| formula | space group | functional | lattice parameter along the a axis [angstrom] | c lattice constant [angstrom] | density [g/cm3] | mean NN distance [angstrom] | separation of the closest pair of atoms [angstrom] |
|---|---|---|---|---|---|---|---|
| Zn4PdPt5 | P4/mmm | r2SCAN meta-GGA | 2.827 | 17.96 | 15.54 | 2.662 | 2.627 |